DFT results

| crystal | symmetry | system | experiment | method | remark | result |
|---|---|---|---|---|---|---|
| BaSrZnAs2 | Cmc21 | - | - | r2SCAN-L | - | theoretical largest gap near EF 0.693 eV; theoretical highest occupied to lowest unoccupied eigenvalue gap 0.693 eV |
| NaAuS2O8 | P21/c | - | - | HSE06 | doubtful | theoretical largest gap near EF 3.523 eV |
| In3Se2S | C2/m | germanium-for-indium substitution (site 3 of 3), 1 in 18 | - | LDA | - | theoretical largest gap near EF 0.433 eV; theoretical highest occupied to lowest unoccupied eigenvalue gap 0.000 eV |
| Cd2Zn3S5 | Cm | phosphorus-for-sulfur substitution (next to 4 Zn), 1 in 15 | - | LDA | doubtful | theoretical largest gap near EF 1.355 eV |
| 2H-BaNiO3 | P63/mmc | iridium-for-nickel substitution, 1 in 6 | - | optB88-vdW | doubtful | theoretical largest gap near EF 0.274 eV |
| KAcCl4 | P4/mmm | - | - | HSE06 | - | theoretical largest gap near EF 5.867 eV; theoretical highest occupied to lowest unoccupied eigenvalue gap 5.867 eV |
| α-GeTe | - | lead-for-germanium substitution, 1 in 27 | undoped GeTe (R3m): optical gap = 0.5 eV | HSE06 | - | theoretical largest gap near EF 0.896 eV; theoretical highest occupied to lowest unoccupied eigenvalue gap 0.896 eV |
| trirutile LiNbWO6 | - | neutral niobium-on-tungsten antisite, 36-atom cell | - | HSE06 | - | theoretical largest gap near EF 3.660 eV; theoretical highest occupied to lowest unoccupied eigenvalue gap 0.000 eV |